Simulation summary

HSE06 on r²SCAN geometries gives Zr on an interstitial site at the Shockley partial with a 90° angle between Burgers vector and dislocation line in Si [Fd-3m] (Burgers vector 1/6⟨112⟩, line along ⟨110⟩, glide plane (111), core structure: glide set, with the single-period reconstruction, one defect per 15.4 Å of line) (remark: not checked against measurements) a stable q (core site, EF − EV = Eg/2) of 1 e, a stable q (bulk site, EF − EV = Eg/2) of 1 e, an ε(+2/+1) − E_VBM,bulk at the core of 0.36 eV, an ε(+1/0) − E_VBM,bulk at the core of 0.58 eV, a bulk defect level (+3/+2) above Ev of 0.01 eV and a bulk defect level (+2/+1) above Ev of 0.16 eV.
HSE06 on r²SCAN geometries predicts that phosphorus on the silicon sublattice at the Si-core Lomer dislocation in SiC [F-43m] (Burgers vector 1/2⟨110⟩, line along ⟨110⟩, glide plane (001), core structure: 5/7 ring, one defect per 12.3 Å of line) (remark: not checked against measurements; the crystal between the cell's cores is strongly sheared) has a stable q (core site, EF − EV = Eg/2) of 1 e and a stable q (bulk site, EF − EV = Eg/2) of 1 e.
HSE06 on r²SCAN geometries gives Hg replacing Zn at a mixed edge–screw threading dislocation with an a+c Burgers vector in ZnO [P63mc] (b = 1/3⟨11-23⟩, line direction [0001], slip plane (1-100), lowest-energy core found, one defect every 10.4 Å along the line) (remark: not checked against measurements) a stable q (core site, EF − EV = Eg/2) of 0.00 e and a stable q (bulk site, EF − EV = Eg/2) of 0.00 e.
PBEsol on r²SCAN geometries gives interstitially incorporated Ir in amorphous Si4O5N2 (Fermi energy at midgap) (remark: not checked against measurements; a learned potential made the glass) a most stable charge state of 0.00 e.
HSE06 on r²SCAN geometries predicts that an extra Pb atom in organosilicate glass (SiCOH) with CH2 as a quarter of its bridges (Fermi energy at midgap) (remark: not checked against measurements; the glass is a bond-switching model; no lower charge was tried) has a most stable charge state of 0.00 e.
r²SCAN+rVV10 on r²SCAN geometries gives interstitially incorporated K in amorphous SnO2 (Fermi energy at midgap) (remark: not checked against measurements; a learned potential made the glass) a most stable charge state of 1 e.
HSE06 on r²SCAN geometries predicts that undissociated screw dislocation with interstitial Li at its core, in GaP [F-43m] (Burgers vector 1/2⟨110⟩, line along ⟨110⟩, core structure: glide set, reconstructed with a double period, one defect per 15.4 Å of line) (remark: not checked against measurements) has a stable q (core site, EF − EV = Eg/2) of -1 e, a stable q (bulk site, EF − EV = Eg/2) of 1 e, an ε(+1/0) − E_VBM,bulk at the core of 1.05 eV and an ε(0/-1) − E_VBM,bulk at the core of 1.11 eV.
r²SCAN+rVV10 on r²SCAN geometries gives interstitially incorporated Ag in amorphous Zn2SiO4 (Fermi energy at midgap) (remark: not checked against measurements; a learned potential made the glass) a most stable charge state of 1 e.